Computed values

amorphous In-Ga-O with In:Ga = 1:2, Ga atom (bonded to 4 O at 1.84 to 1.90 Å), defect-free, quenched sample 7 by DFT-r2SCAN (remark: such values missed their lab check; a learned potential made the glass) → C_Q(⁷¹Ga) -15.5 MHz, EFG tensor asymmetry 0.60
amorphous Ga-Zn-O with Ga:Zn = 5:1, Ga atom (bonded to 4 O; 3.04 Å from the defect) (the higher in coupling of 2 such) at an O vacancy holding two H (charge 0; as two H on metals; the missing O was bonded to 3 Ga; nearest metals Ga at 1.8 Å, Ga at 2.1 Å, Ga at 2.2 Å, Ga at 3.1 Å and Zn at 3.4 Å) by DFT-r2SCAN (remark: such values missed their lab check; a learned potential made the glass; the sign means little, as η is near 1) → C_Q(⁷¹Ga) 17.1 MHz, EFG tensor asymmetry 0.94
amorphous Ga-Zn-O with Ga:Zn = 1:1, Ga atom (with a share of the trapped electrons; neighbours O at 1.92, 1.92 and 2.07 Å; nearest metal Zn at 2.36 Å; 3.43 Å from the defect) at interstitial H (charge -1; as a hydroxyl; nearest metals Ga at 2.4 Å, Zn at 2.5 Å, Zn at 2.5 Å, Ga at 2.8 Å and Ga at 3.0 Å) by LAK on r²SCAN geometries (remark: such values missed their lab check; a learned potential made the glass; metals trap two of the electrons) → C_Q(⁷¹Ga) -26.8 MHz, EFG tensor asymmetry 0.80
a-In–Ga–Zn–O with cation ratio In:Ga:Zn = 1:4:1, Ga atom (bonded to 4 O at 1.81 to 1.89 Å) (the lower in coupling of 2 such), defect-free, quenched sample 8 by HSE06 on r²SCAN geometries (remark: such values missed their lab check; a learned potential made the glass) → C_Q(⁷¹Ga) -23.3 MHz
amorphous In-Ga oxide (In:Ga = 1:1), Ga atom (bonded to 4 O; to 5 O without the defect; 2.19 Å from the defect) at an O vacancy (charge +2; the missing O was bonded to 3 Ga; nearest metals Ga at 2.0 Å, Ga at 2.2 Å, Ga at 2.3 Å, Ga at 3.2 Å and In at 3.5 Å) by DFT-r2SCAN (remark: such values missed their lab check; a learned potential made the glass) → C_Q(⁷¹Ga) 12.7 MHz, EFG tensor asymmetry 0.69
amorphous In-Ga-O with In:Ga = 1:5, Ga atom (bonded to 4 O; 3.21 Å from the defect) at interstitial H (charge -1; as H on metal; nearest metals Ga at 1.6 Å, Ga at 1.7 Å, Ga at 2.7 Å, Ga at 3.1 Å and Ga at 3.1 Å) by HSE06 on r²SCAN geometries (remark: such values missed their lab check; a learned potential made the glass; usually not the lowest form at this charge) → C_Q(⁷¹Ga) 14.2 MHz
amorphous Ga-Zn-O with Ga:Zn = 2:1, Ga atom (neighbours O at 1.83, 1.87 and 1.91 Å; H at 1.65 Å; nearest metal Zn at 2.89 Å; 1.65 Å from the defect) at an O vacancy holding one H (charge -1; as H on metal; the missing O was bonded to 2 Ga and 1 Zn; nearest metals Ga at 1.4 Å, Zn at 1.8 Å, Ga at 2.2 Å, Ga at 3.1 Å and Ga at 3.2 Å) by LAK on r²SCAN geometries (remark: such values missed their lab check; a learned potential made the glass; metals trap two of the electrons) → C_Q(⁷¹Ga) 26.0 MHz, EFG tensor asymmetry 0.58
amorphous form of Ga2O3, Ga atom (with a share of the trapped electrons; neighbours O at 1.95, 1.97, 1.99 and 2.04 Å; nearest metal Ga at 2.44 Å; 2.59 Å from the defect) at interstitial H (charge -1; as a hydroxyl; nearest metals Ga at 2.4 Å, Ga at 2.6 Å, Ga at 3.0 Å, Ga at 3.4 Å and Ga at 3.4 Å) by HSE06 on r²SCAN geometries (remark: such values missed their lab check; a learned potential made the glass; metals trap two of the electrons; includes a lasting rearrangement of the glass) → C_Q(⁷¹Ga) -28.9 MHz, EFG tensor asymmetry 0.61